Simulation summary

Experimentally, Ca2B2O5 (P21/c) has a density of 2.85 g/cm³.
Task: estimate the r²SCAN result for Ca2B2O5 [P-1].
Answer: volumetric mass density 2.75 g/cc, E_compound − E_competing phases 2 meV/atom and cohesive energy (E_coh) 6.48 eV/atom

In experiments on CoO (Fm-3m), the cohesive energy is 937 kJ/mol, or 4.86 eV per atom (heats of formation). In experiments on CoO (rock salt, Fm-3m), the density is 6.438 g/cm³ (299 K, X-ray density).
Q: What does r²SCAN+rVV10 give for zinc-blende cobalt(II) oxide [F-43m, #216]?
A: The volumetric mass density is 5.51 g/cc, the E_compound − E_competing phases is 100 meV/atom and the cohesive energy (E_coh) is 5.05 eV/atom.

When Na2CrO4 (Cmcm) is measured, the density is 2.723 g/cm³ (given as specific gravity) and the cohesive energy is 2950.1 kJ/mol (enthalpy of atomisation at 298.15 K).
Q: What does r²SCAN+rVV10 give for Na2CrO4 [Cmcm]?
A: The volumetric mass density is 2.90 g/cc, the E_compound − E_competing phases is -137 meV/atom and the cohesive energy (E_coh) is 4.57 eV/atom.

Task: estimate the r²SCAN+rVV10 result for TcAgCl6 [R-3, #148].
Answer: volumetric mass density 3.89 g/cc, E_compound − E_competing phases -1 meV/atom, cohesive energy (E_coh) 3.07 eV/atom and density of states at the Fermi energy 0.52 per eV per atom

Task: estimate the r²SCAN result for Cr2LiB3 [P63/mmc, #194].
Answer: volumetric mass density 5.18 g/cc, cohesive energy (E_coh) 4.46 eV/atom and density of states at the Fermi energy 0.40 per eV per atom

Q: What does r²SCAN+rVV10 give for Tl2LiRb2Cl5 [P4/m, #83]?
A: The volumetric mass density is 4.64 g/cc and the cohesive energy (E_coh) is 3.24 eV/atom.

Task: estimate the r²SCAN result for U3N2S [P-3m1, #164].
Answer: volumetric mass density 12.78 g/cc, E_compound − E_competing phases 61 meV/atom, cohesive energy (E_coh) 6.36 eV/atom and density of states at the Fermi energy 0.74 per eV per atom

Task: estimate the r²SCAN+U result for MnSrGeO5 [C2/c, #15].
Answer: volumetric mass density 5.07 g/cc and E_compound − E_competing phases 12 meV/atom

Task: estimate the r²SCAN+U result for Co2KF6 [Pmn21, #31].
Answer: volumetric mass density 3.64 g/cc and E_compound − E_competing phases 34 meV/atom

Task: estimate the r²SCAN+rVV10 result for ReOsCl6 [P-31m, #162].
Answer: volumetric mass density 5.27 g/cc, E_compound − E_competing phases 129 meV/atom, cohesive energy (E_coh) 3.70 eV/atom and density of states at the Fermi energy 0.28 per eV per atom

Experimentally, YNaCs2Br6 (Fm-3m) has a density of 3.9 g/cm³ (Ce-doped).
Task: estimate the r²SCAN result for elpasolite YNaCs2Br6.
Answer: volumetric mass density 3.91 g/cc, E_compound − E_competing phases -14 meV/atom and cohesive energy (E_coh) 3.56 eV/atom

Experiment gives FeO2H (Cmcm) a density of 4.09 g/cm³ (γ, lepidocrocite).
Task: estimate the r²SCAN+U result for lepidocrocite (iron oxyhydroxide) [Cmcm, #63].
Answer: volumetric mass density 4.20 g/cc and E_compound − E_competing phases 61 meV/atom

Q: What does GGA-PBE give for Li10Mn2O7 [C2]?
A: The volumetric mass density is 2.67 g/cc and the cohesive energy (E_coh) is 4.12 eV/atom.

Q: What does GGA-PBE give for GaNiSc [Imm2, #44] (non-spin-polarized)?
A: The volumetric mass density is 5.95 g/cc, the cohesive energy (E_coh) is 4.44 eV/atom and the density of states at the Fermi energy is 0.72 per eV per atom.

Task: estimate the r²SCAN+rVV10 result for Cu3HfTe3I [R3m].
Answer: volumetric mass density 6.76 g/cc, E_compound − E_competing phases 68 meV/atom and cohesive energy (E_coh) 3.92 eV/atom

Measurements on BaGe2As2 (P42mc) find a density of 5.37 g/cm³ (single crystal, measured density).
Task: estimate the r²SCAN result for BaGe2As2 [P42mc, #105].
Answer: volumetric mass density 5.34 g/cc, E_compound − E_competing phases -29 meV/atom and cohesive energy (E_coh) 3.73 eV/atom

Task: estimate the r²SCAN result for NiMgGe [Imma, #74].
Answer: volumetric mass density 5.92 g/cc, E_compound − E_competing phases 106 meV/atom, cohesive energy (E_coh) 3.67 eV/atom and density of states at the Fermi energy 0.36 per eV per atom

Q: What does r²SCAN+rVV10 give for MoOF3 [P42/mnm]?
A: The volumetric mass density is 4.38 g/cc, the E_compound − E_competing phases is 99 meV/atom, the cohesive energy (E_coh) is 4.81 eV/atom and the density of states at the Fermi energy is 0.60 per eV per atom.

Task: estimate the GGA-PBE result for CuRbO [R-3c, #167].
Answer: volumetric mass density 3.88 g/cc, E_compound − E_competing phases 113 meV/atom and cohesive energy (E_coh) 3.31 eV/atom

Task: estimate the r²SCAN+rVV10 result for RbAg2VSe4 [Pma2].
Answer: volumetric mass density 4.56 g/cc and cohesive energy (E_coh) 3.53 eV/atom

Task: estimate the GGA-PBE result for WTiB2 [Amm2, #38].
Answer: volumetric mass density 10.17 g/cc, cohesive energy (E_coh) 7.33 eV/atom and density of states at the Fermi energy 0.20 per eV per atom

Task: estimate the r²SCAN+rVV10 result for EuIF [Pnma, #62].
Answer: volumetric mass density 6.23 g/cc, E_compound − E_competing phases 50 meV/atom and cohesive energy (E_coh) 4.60 eV/atom

Task: estimate the r²SCAN result for low-temperature 4H-strontium manganite.
Answer: volumetric mass density 5.46 g/cc, E_compound − E_competing phases -38 meV/atom and cohesive energy (E_coh) 5.34 eV/atom

Q: What does r²SCAN give for ZnSr2F6 [I4/mmm, #139]?
A: The volumetric mass density is 4.80 g/cc, the E_compound − E_competing phases is 74 meV/atom and the cohesive energy (E_coh) is 4.76 eV/atom.